{"formula": "MgHgSe2", "sg": "Pmn21, orthorhombic", "xc": "HSE06", "calculated band gap [eV]": 1.3}
{"formula": "PbSn4S5", "sg": "I4, tetragonal", "case": "(100) facet, 9.1-Å-thick slab", "xc": "r²SCAN", "ionization potential [eV]": 4.8}
{"formula": "RbIF", "sg": "I4/mmm, tetragonal", "case": "(101) facet, 8.1-Å-thick slab", "xc": "r²SCAN", "surface energy [J/m²]": 0.2}
{"formula": "Li3CoO", "sg": "R-3m", "xc": "r²SCAN", "lattice constant a [Å]": 5.602, "lattice constant c [Å]": 6.508, "density [g/cm³]": 2.697, "mean distance to the nearest neighbour [Å]": 2.099, "mean distance from Co to its 12 nearest neighbours [Å]": 2.753}
{"formula": "SrCaPt2Al6", "sg": "Amm2, orthorhombic", "xc": "OFR2", "density of states within about 0.4 eV of the Fermi level [states/eV per atom]": 0.441, "energy of mixing from SrPtAl3 and CaPtAl3 in the I4mm structure [meV/atom]": 2.653}
{"formula": "Ni3Si", "sg": "Pm-3m", "case": "Ti substituting for Si, 1 in 8", "xc": "optB88-vdW", "remark": "doubtful: it includes the strain energy of another functional's geometry", "substitution energy [eV]": -0.3}
{"formula": "W2SeTe3", "sg": "Cm", "case": "sheet, 2 layers", "xc": "HSEsol", "calculated smallest direct gap [eV]": 1.303}
{"formula": "Li5CuO4", "sg": "C2/m", "case": "(100) surface, 8.9 Å film", "xc": "HSE06", "calculated smallest direct gap [eV]": 2.436}
{"formula": "CdZn3S3Se", "sg": "Cm, monoclinic", "case": "neutral antisite S on the Se sublattice, 32-atom supercell, elemental reference states", "xc": "MACE-MPA-0+D3(BJ) (machine-learned potential)", "defect formation energy [eV]": -0.2}
{"formula": "CaCoGa4", "sg": "Pmma, orthorhombic", "xc": "HSE06", "calculated band gap [eV]": 0.0}
{"formula": "ScTl5S4", "sg": "C2/m, monoclinic", "case": "isolated sheet, 1 layer thick", "xc": "rVV10", "calculated smallest direct gap [eV]": 1.342}
{"formula": "Nb3S4", "sg": "P63/m, hexagonal", "case": "Al substitutional on Nb, substituted fraction x = 1/12", "xc": "GFN1-xTB (tight binding)", "density of states within about 0.4 eV of the Fermi level [states/eV per atom]": 0.910}